Compound & System & Functional & Remark & top-minus-bottom electron barrier asymmetry at D = 0, expressed as a voltage [V] \\
\hline
a shorted capacitor of tetragonal (P4mm) PbZr0.5Ti0.5O3 (001) between Ir-ended IrAl(001) electrodes & 16 cation planes thick, ending in (Zr,Ti)O2 below and PbO above, ordered alloy, CsCl-type IrAl strained to fit the film, abrupt single-domain model & PBEsol on r2SCAN+rVV10 geometries & not checked against measurements; the electrode is strained by up to 5.7%; sensitive to the k-mesh; carriers spilled into the film in r2SCAN+rVV10, so barriers and fields reflect a pinned band edge, not the interface; such voltages were far off in lab checks, mostly with the wrong sign & 0.73 \\